Computed values

AlGaO₃ (100) surface in P2₁/m, slab: large | r2SCAN | ΔE_ads of fluorine calculated with this attempt's density functional: 2.51 eV